Computed values

Task: estimate the GGA-PBEsol result for rhombohedral KCoO2 (space group R-3m).
Answer: G_VRH 85.25 GPa, E_Hill 213.7 GPa, single-crystal elastic constant C11 293.7 GPa, single-crystal elastic constant C12 85.39 GPa, single-crystal elastic constant C13 73.57 GPa and single-crystal elastic constant C33 252.9 GPa